Computed values

CdGe3C2 (space group P3m1)
functional: PET-OMat-S (machine-learned potential)
volume: 17.4 Å³ per atom

Sn3PbO8 (space group Pm)
functional: LDA
median energy of the optical transitions: 6.302 eV